DFT results

Calculations on a (11-20) film of Y3C2 (about 7 Å thick) with HSE06 yield a theoretical bandgap of 0.00 eV.
With HISS, we obtain for the AgCuLaY (110) surface (P4mm, no. 99) (d<sub>slab</sub> = 10.0 Å) a theoretical bandgap of 0.00 eV.